Simulation summary

Cu3HgTeI3 (R3m) was studied in HSE, where its calculated minimum vertical gap between the valence and conduction bands equals 1.16 eV and its calculated band gap including spin-orbit coupling equals 0.92 eV.
Within r2SCAN+rVV10, monoclinic Li3Ba3Sm2ScO9 (C2/c, #15) is found to have a G of 50 GPa and a Young's modulus (Y) of 128 GPa.
Within RPBE, the (001) surface of BaV2O6 (C222) (remark: relaxed again to a volume 9% larger than its try's) is found to have a RPBE adsorption energy of H of 0.31 eV.
hexagonal LaTa7O19 (lanthanum heptatantalate) (P-6c2, #188) was studied in HSE, where its calculated minimum vertical gap between the valence and conduction bands equals 4.72 eV.
monoclinic LiAgIn2Se4 (P2/m, #10) was studied in r2SCAN+rVV10, where its B0 equals 59 GPa.
Within r2SCAN+rVV10, tetragonal Mg5Bi2Te2 (I-42d, #122) (temperature: 1000, phases: crystal) is found to have a V_cryst (AIMD, 1000 K) of 32.95 Å³/atom.
Within r²SCAN, a (110)-oriented surface of cubic Ni5Cu2Zn6 (I-43m, #217) (no spin) is found to have a vacuum work function of 4.6 eV.
Experimentally, CuInSe2 (I-42d) has a formation enthalpy of -200 kJ/mol. monoclinic CuInSe2 (copper indium selenide) (C2/m, #12) was studied in r2SCAN+rVV10, where its formation energy from the elements equals -0.5 eV per atom.
The (102) surface of Zn2PCl (I-42d) was studied in r²SCAN, where its surface formation energy equals 0.5 J/m2.
Within HSE, triclinic Li3Zn4In2AlS10 (P1, #1) is found to have a calculated minimum vertical gap between the valence and conduction bands of 3.20 eV and a calculated band gap including spin-orbit coupling of 3.18 eV.
A (210)-oriented surface of tetragonal AgI (silver(I) iodide) (P4/nmm, #129) was studied in r2SCAN+rVV10 (remark: perhaps lowered by a distortion), where its surface formation energy equals 0.3 J/m2.
Within r²SCAN, orthorhombic CdZnSeS (Pmn2_1, #31) is found to have a formation energy from the elements of -0.8 eV per atom.